DFT results

Formula	System	Functional	Remark	Isotropic ¹⁰⁷Ag hyperfine coupling a [MHz]	Axial ¹⁰⁷Ag hyperfine coupling b (A∥ = a + 2b) [MHz]
ZnO	pair made of an Ag atom occupying a Zn lattice site and a Na atom occupying a Zn lattice site, charge 0, spin 1, about Cs symmetry, nucleus: Ag with 4 O at 2.06 to 2.13 Å, part of the defect and with the most spin	PBEsol on HSE06 geometries	transition-metal guests' couplings missed their lab check; the orbital term is left out, and may be large	33.8	5.49